First-principles data

* CuIrO2 in P63/mmc, temperature: 300, grain: 50, mass of: Ir, mass: 103.0: Boltzmann equation in PET-MAD, on a structure that the potential relaxed and DFT didn't, with Ir's mass set to 103 wave-like tunneling fraction of κL at room temperature from the Boltzmann transport equation with a machine learning potential and one element's atomic mass altered 0.66 %, four-phonon scattering fraction for heat-carrying phonons at room temperature (BTE, MLIP, one element's mass changed) 11.2 %, mean free path Λ50 at which the normalized cumulative κ_lat reaches 0.5 (BTE with an ML potential, one element's mass modified, T = 300 K) 40.3 nm, phonon BTE thermal conductivity in the a direction at room temperature from an ML potential with a modified mass for one atomic species 28.69 W m-1 K-1, κph,b (300 K, BTE with an ML potential, modified mass for one atomic species) 28.69 W m-1 K-1, lattice thermal conductivity along the c axis at room temperature (BTE, machine-learning potential) with the atomic mass of one element changed 25.25 W m-1 K-1
* LiFe2Ga2RhO8 in P43212, temperature: 300, grain: 50: r2SCAN+U relative weight of four-phonon processes in the scattering of heat-conducting phonons at room temperature (r2SCAN+U Boltzmann transport) 3.2 %, mean free path at which the normalized cumulative κph reaches 0.5 at room temperature in r²SCAN+U BTE calculations 213.6 nm, fraction of bulk lattice thermal conductivity retained at a grain size of 50 nm (300 K, r2SCAN+U) 24 %
* CuAu-ordered Ga0.5Al0.5N, temperature: 300, grain: 20, mass of: Al, mass: 69.7: Boltzmann equation in the hybrid HSE06, with Al's mass set to 69.7 κl,avg (grain size 20 nm, T = 300 K, BTE/HSE06, mass of one species changed) 23.04 W m-1 K-1
* CaNd3Sc4Te8 (10-11) surface in P63mc: r²SCAN specific surface energy 0.7 J/m²
* Li2PbSiTe4 (3 0 1) surface in I-42m: r2SCAN+rVV10 (remark: perhaps lowered by a distortion) specific surface energy 0.4 J/m²
* ZnAlON in P3m1: r²SCAN ΔHf -1.7 eV per atom
* D03 Fe3Ni: r²SCAN site magnetic moment (max.) 3.06 μB, μ_0M_s 2.37 T, magnitude of the spin polarisation P at the Fermi energy 60 %, energetic preference for ferromagnetism over the lowest-lying alternative ordering 200 meV per magnetic atom
* BaPt3 (0001) surface in R-3m: r²SCAN specific surface energy 0.9 J/m²
* K4Dy3BiS8 in R-3m: r²SCAN (remark: 4f moments left out) net magnetization 0.0 Bohr magnetons per atom
* OsInGa2 in P-421m: r2SCAN+rVV10 density 9.58 g/cm3, signed distance to the hull of all other phases (positive above) -2 meV/atom, atomization energy per atom 4.53 eV per atom
* BaCu2O4 in Cmmm: HSE06 theoretical Eg 2.6 eV
* delta-titanium hydride: r²SCAN density 3.88 g/cm3, signed distance to the hull of all other phases (positive above) -60 meV/atom, atomization energy per atom 3.65 eV per atom, electronic DOS g(EF) 0.50 per eV per atom [experiment: density 3.752 g/cm³ (fcc); TiH2 (phase not stated): cohesive energy 3.59 eV per atom]